DFT results

monoclinic Rb2LaBiSe4 (space group #10), Ge substituting for Bi (GeBi), on 1 of 4 sublattice sites
functional: DFT-PBEsol
substitution energy: 1.52 eV

rhombohedral Sr3Sc4O9 (space group #146), Ca substituting for Sc (CaSc) (site 2 of 4), on 1 of 8 sublattice sites
functional: DFT (LDA)
remark: doubtful: it includes the strain energy of another functional's geometry
substitution energy: 4.06 eV

orthorhombic NbTe5 (space group #63), Sb substituting for Nb (SbNb), on 1 of 6 sublattice sites
functional: MACE-MPA-0 (machine-learned potential)
remark: doubtful: it includes the strain energy of another functional's geometry
substitution energy: 2.12 eV

cubic ordered Sr0.125Ca0.875 (space group #225), Ba substituting for Sr (BaSr), on 1 of 4 sublattice sites
functional: r2SCAN+SOC
substitution energy: 0.16 eV

orthorhombic ZnSiO3 (zinc metasilicate) (space group #72), Sn substituting for Si (SnSi), on 1 of 12 sublattice sites
functional: AM05
remark: doubtful: it includes the strain energy of another functional's geometry
substitution energy: 4.81 eV

trigonal YPt2B (space group #153), Ni substituting for Pt (NiPt), on 1 of 18 sublattice sites
functional: r2SCAN+rVV10
substitution energy: 1.19 eV

tetragonal Pd2AuIn (space group #123), Cd substituting for Au (CdAu), on 1 of 8 sublattice sites
functional: DFT-PBEsol
substitution energy: -0.12 eV

SrCa3Mg (space group Pm-3m), In substituting for Mg, 1 in 6
functional: MS0
remark: doubtful: it includes the strain energy of another functional's geometry
substitution energy: -1.15 eV

monoclinic Y2IrSi2 (space group #12), Mn substituting for Ir (MnIr), on 1 of 6 sublattice sites
functional: DFT-HSE06
remark: doubtful: it includes the strain energy of another functional's geometry
substitution energy: 3.55 eV

tetragonal Hg2SiTe4 (space group #82), B substituting for Si (BSi), on 1 of 5 sublattice sites
functional: DFT-PBEsol
substitution energy: 1.35 eV

tetragonal Ti5Ru4Ga (space group #123), Al substituting for Ga (AlGa), on 1 of 4 sublattice sites
functional: DFT-PBEsol
substitution energy: 0.21 eV

monoclinic Y2VO5 (space group #15), Cr substituting for vanadium (Cr(V)), on 1 of 4 sublattice sites
functional: DFT-PBEsol
substitution energy: 1.49 eV